Computed values

a-InGaZnO4 cooled at a rate of 3 × 10¹² K/s, Ga atom (bonded to 4 O at 1.84 to 1.87 Å), melt-quench model no. 2, without defects; HSE06 on r²SCAN geometries (remark: such values missed their lab check; a learned potential made the glass); ⁷¹Ga quadrupole coupling constant (C_Q) 10.6 MHz
amorphous InGaZnO_x (In/Ga/Zn molar ratio 2/1/1), Ga atom (bonded to 4 O at 1.83 to 1.91 Å), melt-quench model no. 4, without defects; r2SCAN meta-GGA (remark: such values missed their lab check; a learned potential made the glass); ⁷¹Ga quadrupole coupling constant (C_Q) 17.4 MHz; electric-field-gradient (EFG) asymmetry η 0.80
amorphous Ga2O3 (a-Ga2O3), Ga atom (bonded to 5 O; 3.26 Å from the defect) at interstitial H (charge +1; as a hydroxyl; nearest metals Ga at 2.3 Å, Ga at 2.4 Å, Ga at 2.5 Å, Ga at 2.7 Å and Ga at 3.1 Å); HSE06 on r²SCAN geometries (remark: such values missed their lab check; a learned potential made the glass); ⁷¹Ga quadrupole coupling constant (C_Q) -7.4 MHz